Calculated properties

crystal; symmetry; system; theory; result
SiO2; P2_1/c; -3% biaxial (001) strain at constant perpendicular cell length; DFT-PBEsol; "strain energy per atom 5.445 meV per atom; direction-averaged in-plane stress σip (positive for tension) -1.859 GPa"
CdHgTiSe4; I-4; -; DFT (LDA); calculated bandgap energy 0.69 eV
Mg2SnS4; Cmc21; -; DFT (r2SCAN); V/N 20.3 Å³ per atom
Fe5Ni4Si3; C2/m; -; hybrid DFT (HSE06); calculated bandgap energy 0.00 eV
La2Ti2O7; P21; -; SevenNet-0 (machine-learned potential); formation enthalpy -3.39 eV/atom
Hf2Zr2C3O; R-3m; pressurized to 15 GPa; DFT (r2SCAN); relative volume change -5.710 %
W2Ru7Co; P3m1; -; PBEsol+SOC; "density of states within about 0.2 eV of the Fermi energy 0.903 states/eV per atom; largest local magnetic moment (spin contribution) 0.463 μB; magnitude of the largest atomic orbital magnetic moment 0.032 μB"
Os4FeGa5; P4/mmm; (110) biaxial strain, ε = -1.6%; PET-OMat-S (machine-learned potential); V/N 13.7 Å³ per atom